alpha-Al<sub>4</sub>SiC<sub>4</sub>; an optimally tuned hybrid (PBE-based); theoretical lowest direct band gap minus fundamental band gap from the optimally tuned hybrid 0.73 eV; tuned amount of Fock exchange in the short range 26.1 %; spread Ω of the Wannier function used in the optimal tuning 2.00 Å²
ordered In<sub>0.125</sub>Ga<sub>0.875</sub>Sb (F-43m, #216), interstitial Fe atom (Fe<sub>i</sub>); the study of a defect (r2SCAN+rVV10, against HSE06's band edges); defect formation energy (DFE) with E<sub>F</sub> at the center of the band gap, under defect-favoring growth conditions 2.31 eV; formation energy of the interstitial with the Fermi level at midgap, referenced to the pure element 2.26 eV